formula	case	method	remark	result
S on the Ni sublattice at the Σ5 (210)[001] symmetric tilt GB of NiSi2 with the fluorite structure	one impurity atom per 1.30 nm²	RPBE	not checked against measurements; the cut leaves faces that lie above the crystal's plain ones	solute-induced change in the work of separation per solute atom in the Rice-Wang model, lowest-energy site on either fracture surface (negative = embrittling) -2.22 eV
Ag impurity at the Sigma 11 (113) symmetric tilt boundary about [1-10] in fcc Rh	one impurity atom per 0.84 nm²	r²SCAN	only its sign was checked against measurements	solute-induced change in the work of separation per solute atom in the Rice-Wang model, lowest-energy site on either fracture surface (negative = embrittling) -1.06 eV; areal change in separation energy caused by the solute, for the most favorable site on either fracture surface -0.20 J/m2
Sc at the Σ9 (221)[1-10] symmetric tilt grain boundary in fcc Cu	one solute atom per 0.77 nm²	r²SCAN	only its sign was checked against measurements	solute-induced change in the work of separation per solute atom in the Rice-Wang model, lowest-energy site on either fracture surface (negative = embrittling) -0.04 eV; areal change in separation energy caused by the solute, for the most favorable site on either fracture surface -0.01 J/m2
O segregated at the Σ5 (210)[001] symmetric tilt grain boundary in bcc Mo	one impurity atom per 0.89 nm²	RPBE	only its sign in r2SCAN was checked against measurements	Rice-Wang strengthening energy per solute atom (positive = strengthening, negative = embrittling), solute left at its as-cleaved site -1.69 eV
O segregant at the Ti-terminated Cu(111)/TiN(111) coincidence interface	solute coverage 1 atom per 0.66 nm², 4:3 coincidence cell, 30° rotation, TiN strained -2.4% and -2.4%	r²SCAN	this method missed its lab check; an idealized interface, with no sites tried inside the TiN; the conductor would break within itself first	change in Griffith work of interfacial separation per solute atom (Rice-Wang, negative if embrittling), solute on the TiN fracture surface -2.53 eV; shift in the work of separation per unit interface area due to segregation, for cleavage leaving the solute on TiN -0.61 J/m2
copper substituted for nickel at the (110) twin boundary in MnP-structured NiSi	one impurity atom per 0.68 nm²	RPBE	not checked against measurements; the fracture surfaces are metastable	solute-induced change in the work of separation per solute atom in the Rice-Wang model, lowest-energy site on either fracture surface (negative = embrittling) -0.45 eV
Re at the coincidence interface of Mo(110) with Si-terminated 3C-SiC(111)	one solute atom per 0.84 nm², matched at 6:5 surface cells, rotated by 19.5°, SiC strained by 2.3% and 0.2%	RPBE	the same calculation in r2SCAN missed its lab check; an idealized interface, with no sites tried inside the SiC; includes a transfer of charge that parted faces wouldn't have	change in Griffith work of interfacial separation per solute atom (Rice-Wang, negative if embrittling), solute on the SiC fracture surface 1.72 eV
H impurity in the Σ5 (001) twist GB of fcc Ir	one impurity atom per 0.74 nm²	GGA-PBEsol	only its sign in r2SCAN was checked against measurements	solute-induced change in the work of separation per solute atom in the Rice-Wang model, lowest-energy site on either fracture surface (negative = embrittling) -1.04 eV
carbon interstitial at the coincident-site interface joining B20 CoSi(001) to the Ti-terminated TiN(111) face	solute coverage 1 atom per 1.15 nm², 6:15 coincidence cell, 0° rotation, TiN strained 1.5% and -2.4%	r²SCAN	this method missed its lab check; an idealized interface, with no sites tried inside the TiN; the host has moments that may be an artifact; the interface was relaxed in a higher electronic state; the conductor would break within itself first	change in Griffith work of interfacial separation per solute atom (Rice-Wang, negative if embrittling), solute on the TiN fracture surface -0.41 eV; shift in the work of separation per unit interface area due to segregation, for cleavage leaving the solute on TiN -0.06 J/m2
Si at the coincidence interface of Ru(0001) with Al-terminated α-Al2O3(0001)	one solute atom per 0.76 nm², matched at 3:1 surface cells, rotated by 30°, Al2O3 strained by -1.6% and -1.6%	r²SCAN	this method missed its lab check; an idealized interface, with no sites tried inside the Al2O3; the cell's two interfaces act on each other across the thin layer	ΔW_sep per solute atom (Rice-Wang), solute on the Ru fracture surface, negative for embrittlement -0.59 eV; change in work of separation per area for cleavage that leaves the solute on ruthenium -0.12 J/m2
S at the Σ7 (21-30)[0001] symmetric tilt grain boundary in hcp Ru	one solute atom per 0.61 nm²	RPBE	only its sign in r2SCAN was checked against measurements; the host has moments that may be an artifact	Rice-Wang strengthening energy per solute atom (positive = strengthening, negative = embrittling), solute left at its as-cleaved site -2.21 eV
F interstitial solute at the Sigma 5 (210) symmetric tilt grain boundary with tilt axis [001] in CsCl-type NiAl	one impurity atom per 0.73 nm²	r²SCAN	not checked against measurements	solute-induced change in the work of separation per solute atom in the Rice-Wang model, lowest-energy site on either fracture surface (negative = embrittling) -2.87 eV; areal change in separation energy caused by the solute, for the most favorable site on either fracture surface -0.63 J/m2; free-surface segregation energy ΔE_seg^FS in NiAl, relative to the solute on an interstitial bulk site, for the most stable site on either fracture surface (negative = segregation favored) -4.91 eV
interstitial H at the coincidence interface of C54 TiSi2(001) with two sheets of graphene	one solute atom per 0.59 nm², matched at 1:4 surface cells, rotated by 0.1°, graphene strained by -2.8% and -3.4%, with a the shortest axis and c the longest	rev-vdW-DF2	the same calculation in r2SCAN missed its lab check; an idealized interface, with no sites tried inside the graphene	Rice-Wang strengthening energy η per solute atom (η < 0 for embrittlement, solute on the graphene side after separation) 1.65 eV
interstitial B at the coincidence interface of NiAl(110) with bcc Ta(110)	one solute atom per 0.70 nm², matched at 2:3 surface cells, rotated by 0°, Ta strained by 0.1% and 0.1%	GGA-PBEsol	the same calculation in r2SCAN missed its lab check; an idealized interface, with no sites tried inside the Ta; the conductor would break within itself first	ΔW_sep per solute atom (Rice-Wang), solute on the Ta fracture surface, negative for embrittlement 1.15 eV
interstitial H at the coincidence interface of Si-terminated CoSi2(111) with N-terminated wurtzite AlN(000-1)	solute coverage 1 atom per 1.10 nm², 9:13 coincidence cell, 13.9° rotation, AlN strained 0.7% and 0.7%	r²SCAN	this method missed its lab check; an idealized interface, with no sites tried inside the AlN; the conductor would break within itself first	change in Griffith work of interfacial separation per solute atom (Rice-Wang, negative if embrittling), solute on the CoSi2 fracture surface -0.21 eV; shift in the work of separation per unit interface area due to segregation, for cleavage leaving the solute on CoSi2 -0.03 J/m2
C substituting for Si at the coincidence interface of tetragonal MoSi2(110) with Ti-terminated TiN(111)	one solute atom per 0.71 nm², matched at 4:9 surface cells, rotated by 0.1°, TiN strained by 0.9% and 0.6%	r²SCAN	this method missed its lab check; an idealized interface, with no sites tried inside the TiN; the conductor would break within itself first	change in Griffith work of interfacial separation per solute atom (Rice-Wang, negative if embrittling), solute on the TiN fracture surface -0.66 eV; shift in the work of separation per unit interface area due to segregation, for cleavage leaving the solute on TiN -0.15 J/m2
Cl substituting for Si at the coincidence interface of C54 TiSi2(001) with Si-terminated 3C-SiC(111)	solute coverage of one atom per 0.59 nm², surface unit cells matched 3:7, relative rotation 10.7°, 1.6% and 1% strain on SiC, a < b < c setting	r²SCAN	this method missed its lab check; an idealized interface, with no sites tried inside the SiC; includes a transfer of charge that parted faces wouldn't have	change in Griffith work of interfacial separation per solute atom (Rice-Wang, negative if embrittling), solute on the SiC fracture surface -2.08 eV; shift in the work of separation per unit interface area due to segregation, for cleavage leaving the solute on SiC -0.57 J/m2
titanium substituted for silicon at the (114)[1-10] symmetrical tilt grain boundary in C11b-structured WSi2	one impurity atom per 0.82 nm²	RPBE	not checked against measurements	solute-induced change in the work of separation per solute atom in the Rice-Wang model, lowest-energy site on either fracture surface (negative = embrittling) -0.22 eV
Cu substituting for Si at the (112)[1-10] symmetric tilt grain boundary in C11b MoSi2	one solute atom per 0.82 nm²	RPBE	not checked against measurements	solute-induced change in the work of separation per solute atom in the Rice-Wang model, lowest-energy site on either fracture surface (negative = embrittling) -0.02 eV
coherent Ir(111)/Ru(0001) interface doped with S	solute coverage 1 atom per 0.77 nm², 1:1 coincidence cell, 0° rotation, Ru strained 0.5% and 0.5%	GGA-PBEsol	the same calculation in r2SCAN missed its lab check; an idealized interface, with no sites tried inside the Ru; the conductor would break within itself first	ΔW_sep per solute atom (Rice-Wang), solute on the Ru fracture surface, negative for embrittlement -4.90 eV
Si substituting for Al at the RuAl(110)/N-terminated TiN(111) coincidence interface	solute coverage 1 atom per 1.64 nm², 13:21 coincidence cell, 11.3° rotation, TiN strained 1.7% and -1.2%	GGA-PBEsol	the same calculation in r2SCAN missed its lab check; an idealized interface, with no sites tried inside the TiN	change in Griffith work of interfacial separation per solute atom (Rice-Wang, negative if embrittling), solute on the RuAl fracture surface -0.06 eV
interstitial F at the coincidence interface of B20 CoSi(001) with Ta-terminated WC-type TaN(0001)	solute coverage 1 atom per 1.54 nm², 8:21 coincidence cell, 0° rotation, TaN strained -0.5% and -1.5%	r²SCAN	this method missed its lab check; an idealized interface, with no sites tried inside the TaN; may not be fully relaxed; the host has moments that may be an artifact; the interface was relaxed in a higher electronic state; the conductor would break within itself first	change in Griffith work of interfacial separation per solute atom (Rice-Wang, negative if embrittling), solute on the CoSi fracture surface -2.32 eV; shift in the work of separation per unit interface area due to segregation, for cleavage leaving the solute on CoSi -0.24 J/m2
cobalt atom replacing aluminum at the Σ3 [1-10](112) symmetric tilt grain boundary in RuAl of CsCl type	one impurity atom per 0.87 nm²	RPBE	not checked against measurements	solute-induced change in the work of separation per solute atom in the Rice-Wang model, lowest-energy site on either fracture surface (negative = embrittling) 0.26 eV
interstitial O at the coincidence interface of Si-terminated CoSi2(111) with β-Si3N4(0001)	solute coverage 1 atom per 0.49 nm², 4:1 coincidence cell, 0° rotation, Si3N4 strained -1.2% and -1.2%	GGA-PBEsol	the same calculation in r2SCAN missed its lab check; an idealized interface, with no sites tried inside the Si3N4; the fracture surfaces are metastable	change in Griffith work of interfacial separation per solute atom (Rice-Wang, negative if embrittling), solute on the CoSi2 fracture surface 0.55 eV
interstitial F at the (211) twin boundary in θ-CuAl2	one impurity atom per 0.74 nm²	RPBE	not checked against measurements	Rice-Wang strengthening energy per solute atom (positive = strengthening, negative = embrittling), solute left at its as-cleaved site -1.05 eV
S substituting for Ni at the coincidence interface of NiAl(110) with Ru(0001)	one solute atom per 0.93 nm², matched at 8:15 surface cells, rotated by 30°, Ru strained by -0.2% and -2.2%	r²SCAN	this method missed its lab check; an idealized interface, with no sites tried inside the Ru; the conductor would break within itself first	ΔW_sep per solute atom (Rice-Wang), solute on the Ru fracture surface, negative for embrittlement -2.24 eV; change in work of separation per area for cleavage that leaves the solute on ruthenium -0.39 J/m2